DFT results

We ran harmonic transition-state theory on r2SCAN+rVV10//rev-vdW-DF2 on the reaction SiH2I2* → SiH2I* + I* on Si-terminated MnP-type RhSi(011) (axes b < a < c) precovered with 12.6 Si per nm² (1.58 nm² cell) (remark: the same calculation in rev-vdW-DF2 missed its lab check on clean surfaces' barriers; the search may have missed a lower arrangement of the layer) and found that its log10 k_fwd (s⁻¹) at 200 °C is 9.6, its log10 k_fwd (s⁻¹) at 300 °C is 10.0, its log10 k_fwd (s⁻¹) at 400 °C is 10.4, its log10 of the site-normalized backward rate constant in s⁻¹ at unit coverages, 300 °C is -0.2 and its log10 of the fraction of gas-phase collisions with the surface that lead to reaction at 300 °C is -1.3.

When Cr on Al's site in wurtzite AlN (P63mc) (charge +1, spin 1, about C3v symmetry, nucleus: Al with 4 N at 1.88 to 1.93 Å, 3.11 Å from the atom with the most spin, mean of 3 alike) is calculated with DD-PBE0 on HSE06 geometries (remark: the isotropic part lacks core polarization), the isotropic component of the aluminum-27 hyperfine interaction is 5.54 MHz and the b(²⁷Al) = (A∥ − A_iso)/2 is 0.91 MHz.

When Cu(acac)2 adsorbed on Al-terminated θ-CuAl2(001) precovered with 1.6 acac per nm² (1.83 nm² cell, acac: acetylacetonate) is calculated with rev-vdW-DF2 (remark: this method missed its lab check on clean surfaces; the surface itself rearranges; the layer rearranges into a higher form than its reference, and a lower one may exist; an adsorbed state may be short-lived; it may split as it lands; the clean surface was searched harder than the layer), the adsorption energy difference from the bare surface (positive if weaker) is 0.52 eV.

We ran DD-PBE0 + transition-state theory with r2SCAN prefactors on interstitial H in amorphous InGaZnO4 of low density (5.24 g/cm³) (168-atom sample no. 5) (remark: a learned potential made the glass; the activation energy is too high, to judge by measurements) and found that its base-10 logarithm of the defect diffusivity in cm²/s at 100 °C in the +1 charge state is -15.8, its base-10 logarithm of the defect diffusivity in cm²/s at 200 °C in the +1 charge state is -12.8, its base-10 logarithm of the defect diffusivity in cm²/s at 300 °C in the +1 charge state is -10.9 and its base-10 logarithm of the defect diffusivity in cm²/s at 400 °C in the +1 charge state is -9.5.